Calculated properties

When the AlAs (110) [F$\bar{4}$3m]/ZnCN$_2$ (110) [I$\bar{4}$2d] heterointerface is calculated with r2SCAN+rVV10 with HSE06 band edges, the valence offset (film less substrate) is 1.80 eV and the conduction offset (film less substrate) is -1.14 eV.